First-principles data

crystal & space group & system & method & remark & ⁶⁷Zn isotropic hyperfine interaction A$_{iso}$ [MHz] & axial component (A∥ − A$_{iso}$)/2 of the ⁶⁷Zn hyperfine tensor [MHz] \\
\hline
B4 zinc(II) oxide & - & substitutional Pd on the Zn site (PdZn), charge 0, spin 1, about Cs symmetry, nucleus: Zn with 4 O at 1.96 to 1.98 Å, 3.16 Å from the atom with the most spin, mean of 2 alike & HSE06 & the isotropic part lacks core polarization & -1.76 & -0.33 \\
bixbyite indium(III) oxide & No. 206 & substitutional Zn on the In site adjacent to substitutional Ge on the In site (ZnIn–GeIn), charge +1, spin 1/2, on the In site with 6 O at a mean 2.18 Å and the In site with 6 O at a mean 2.19 Å, about C1 symmetry, nucleus: Zn with 5 O at 2.04 to 2.19 Å, part of the defect, 2.19 Å from the atom with the most spin & PBEsol on HSE06 geometries & a lower, rearranged state exists; the isotropic part lacks core polarization & -30.1 & -6.49 \\